DFT results

r²SCAN run on Tl2(IO3)3 (P-1) finished: ratio of bulk to shear moduli (K/G) = 1.93, longitudinal speed of sound = 2.84 km s⁻¹, transverse wave speed cT = 1.57 km s⁻¹, average elastic wave velocity vm = 1.75 km s⁻¹, θ_Debye = 201 K, minimum lattice thermal conductivity = 0.49 W m⁻¹ K⁻¹
r²SCAN run on Ca6Sn2O (P-3m1, No. 164) finished: ratio of bulk to shear moduli (K/G) = 1.41, longitudinal speed of sound = 4.83 km s⁻¹, transverse wave speed cT = 2.92 km s⁻¹, average elastic wave velocity vm = 3.22 km s⁻¹, θ_Debye = 322 K, minimum lattice thermal conductivity = 0.67 W m⁻¹ K⁻¹
r²SCAN run on TiV3C2As2 (P3m1, No. 156) (remark: metallic, and in good metals electrons carry most of the heat) finished: ratio of bulk to shear moduli (K/G) = 1.53, longitudinal speed of sound = 7.77 km s⁻¹, transverse wave speed cT = 4.59 km s⁻¹, average elastic wave velocity vm = 5.08 km s⁻¹, θ_Debye = 659 K, minimum lattice thermal conductivity = 1.8 W m⁻¹ K⁻¹
r2SCAN+U run on Ba3Fe2TiO8 (Ama2) finished: ratio of bulk to shear moduli (K/G) = 1.77, longitudinal speed of sound = 5.76 km s⁻¹, transverse wave speed cT = 3.27 km s⁻¹, average elastic wave velocity vm = 3.64 km s⁻¹, θ_Debye = 445 K, minimum lattice thermal conductivity = 1.2 W m⁻¹ K⁻¹
r²SCAN run on MgGaAlF6 (P312) finished: ratio of bulk to shear moduli (K/G) = 2.71, longitudinal speed of sound = 4.69 km s⁻¹, transverse wave speed cT = 2.33 km s⁻¹, average elastic wave velocity vm = 2.62 km s⁻¹, θ_Debye = 322 K, minimum lattice thermal conductivity = 0.89 W m⁻¹ K⁻¹
r²SCAN run on YTaRu2 (Fm-3m, No. 225) (remark: metallic, and in good metals electrons carry most of the heat) finished: ratio of bulk to shear moduli (K/G) = 2.48, longitudinal speed of sound = 5.08 km s⁻¹, transverse wave speed cT = 2.60 km s⁻¹, average elastic wave velocity vm = 2.91 km s⁻¹, θ_Debye = 335 K, minimum lattice thermal conductivity = 0.86 W m⁻¹ K⁻¹
r²SCAN run on Au7Al (Fm-3m, No. 225) (remark: metallic, and in good metals electrons carry most of the heat) finished: ratio of bulk to shear moduli (K/G) = 7.53, longitudinal speed of sound = 3.26 km s⁻¹, transverse wave speed cT = 1.09 km s⁻¹, average elastic wave velocity vm = 1.24 km s⁻¹, θ_Debye = 143 K, minimum lattice thermal conductivity = 0.45 W m⁻¹ K⁻¹
r²SCAN run on Co3Ni5 (Pmm2, No. 25) (remark: metallic, and in good metals electrons carry most of the heat) finished: ratio of bulk to shear moduli (K/G) = 2.59, longitudinal speed of sound = 6.05 km s⁻¹, transverse wave speed cT = 3.05 km s⁻¹, average elastic wave velocity vm = 3.42 km s⁻¹, θ_Debye = 464 K, minimum lattice thermal conductivity = 1.4 W m⁻¹ K⁻¹